Simulation summary

## platinum titanium sulfide PtTi4S8 (C2/m)
r2SCAN results
nearest-neighbour bond length d(Ti–S): 2.39 Å
nearest-neighbour bond length d(Pt–S): 2.46 Å

## Ni2FeTi3(PO4)6 (R3)
r2SCAN+U results
nearest-neighbour bond length d(P–O): 1.48 Å
nearest-neighbour bond length d(Ti–O): 1.86 Å
nearest-neighbour bond length d(Fe–O): 2.00 Å
nearest-neighbour bond length d(Ni–O): 2.09 Å

## YSc9Zr2 intermetallic (P4/mmm)
r2SCAN results
nearest-neighbour bond length d(Sc–Zr): 3.19 Å
Sc–Sc nearest-neighbor distance: 3.20 Å
nearest-neighbour bond length d(Y–Sc): 3.34 Å

## Ta2NbPd8 (C2/m)
r2SCAN results
nearest-neighbour bond length d(Ta–Pd): 2.66 Å
nearest-neighbour bond length d(Nb–Pd): 2.77 Å

## K2FeC4O4 (Fddd)
r2SCAN results
nearest-neighbour bond length d(C–O): 1.18 Å
nearest-neighbour bond length d(Fe–C): 1.73 Å
nearest-neighbour bond length d(K–O): 2.71 Å

## pentahydrite (MgSO4·5H2O)
r2SCAN+rVV10 results
nearest-neighbour bond length d(H–O): 0.97 Å
nearest-neighbour bond length d(S–O): 1.47 Å
nearest-neighbour bond length d(Mg–O): 2.02 Å

## TiPN3 (P-1)
r2SCAN results
nearest-neighbour bond length d(P–N): 1.63 Å
nearest-neighbour bond length d(Ti–N): 1.89 Å

## Zr4ZnP (P4/mcc)
r2SCAN results
P–P nearest-neighbor distance: 2.71 Å
Zn–Zn nearest-neighbor distance: 2.71 Å
nearest-neighbour bond length d(Zr–P): 2.76 Å

## AgBS2 (P2_1)
r2SCAN results
nearest-neighbour bond length d(B–S): 1.78 Å
nearest-neighbour bond length d(Ag–S): 2.50 Å

## scandium rhodium silicide ScRh2Si (Cmcm)
r2SCAN results
nearest-neighbour bond length d(Rh–Si): 2.43 Å
nearest-neighbour bond length d(Sc–Rh): 2.79 Å

## C10H18BF3NO3PS (P-1)
r2SCAN+rVV10 results
nearest-neighbour bond length d(C–H): 1.08 Å
nearest-neighbour bond length d(C–F): 1.34 Å
nearest-neighbour bond length d(C–N): 1.35 Å
nearest-neighbour bond length d(B–N): 1.43 Å
nearest-neighbour bond length d(O–S): 1.45 Å
nearest-neighbour bond length d(C–P): 1.80 Å

## RbCd2InBr6 (C2/c)
r2SCAN+rVV10 results
nearest-neighbour bond length d(Cd–Br): 2.61 Å
nearest-neighbour bond length d(In–Br): 3.15 Å
nearest-neighbour bond length d(Rb–Br): 3.42 Å